{"compound": "C5H6BiCl4N", "space_group": "Cc", "method": "r2SCAN+rVV10", "highest lattice vibrational frequency [cm⁻¹]": 3379, "highest zone-centre LO frequency [cm⁻¹]": 3379}